r²SCAN run on hexagonal LuNbN2 [P6_3/mmc, no. 194] finished: electronic permittivity = 18.88, lowest optical vibration at Γ = 86 cm⁻¹, highest vibration at Γ, with the longitudinal shift = 673 cm⁻¹
r²SCAN run on orthorhombic Cs2Te3 [Cmc2_1, no. 36] finished: electronic permittivity = 7.49